Simulation summary

Wulff-shaped particle of α-PbO2-type (Pbcn) GeO2, with water at a chemical potential of -1.0 eV from a free molecule's energy at 0 K, from bulk and surface energies alone by r2SCAN on r2SCAN+rVV10 geometries (remark: the same calculation in r2SCAN+rVV10 missed its lab check; rough under about 2 nm) -> equivalent sphere diameter below which it is more stable than the rutile (P42/mnm) phase (at that phase's density) 1.6 nm